First-principles data

Dy4O7BCl (P21/c) by DFT-r2SCAN → ΔH_f -3.63 eV per atom
BiTlP2S7 (P21/c) by DFT-HSE06 → theoretical bandgap 3.01 eV
Al11ZnTi4 (P4mm) by DFT-r2SCAN → bare Drude plasma energy 3.56 eV, minimum unscreened plasma energy over polarizations 2.46 eV, first (lowest) plasmon energy 16.46 eV, α_s (opaque sample) 44 %, luminous transmittance of a 10 nm thick film 17 %, width of the photon-energy range with hyperbolic dispersion 0.00 eV
Sr7Zr(BO3)6 (R-3) by DFT-r2SCAN → B 45.0 GPa
In7Pt4La3 (C2/m) by DFT-r2SCAN → ΔH_f -0.88 eV per atom
C12H12AgCuN3O7 (P-1) by r²SCAN+rVV10 → [1−10] hole mass 8.5 mₑ, m_h* at 11° from [110] 21 mₑ, effective mass of holes at 10° to the ab-plane normal 49 mₑ
HoRhGe2 (Immm) by DFT-r2SCAN → Ge 4p electron count per atom (filled states) 2.8, DOS-weighted average of E − E_F over occupied Ge 4p states -3.27 eV
La2GeO4Se (Pbcm) by r²SCAN shifted to the HSE06 gap → refractive index n along [100] at λ = 589 nm 2.32, refractive index along the b axis at 589 nm 2.26, c-axis refractive index at 589 nm 2.28
Pt3Pd3Ti2 (P63/mmc) by DFT-r2SCAN → avg. Bader charge (Ti) 1.66 e, avg. Bader charge (Pd) -0.39 e, avg. Bader charge (Pt) -0.72 e
BeCl2·4H2O (P21/c) by r²SCAN+rVV10 → average Bader volume of Be 1.4 Å³, average Bader volume of O 18.0 Å³, average Bader volume of H 1.9 Å³, average Bader volume of Cl 34.9 Å³
Au4Ta3 (I4/mmm) by DFT-r2SCAN → ΔH_f -0.06 eV per atom
Yb2RuB6 (Pbam) by DFT-r2SCAN → electric field gradient (EFG) V_zz at ruthenium nuclei -3.48 ×10²¹ V/m², EFG asymmetry parameter η at the Ru site 0.23, Ru quadrupolar coupling magnitude 38.7 MHz, highest nuclear quadrupole resonance frequency of ruthenium 11.5 MHz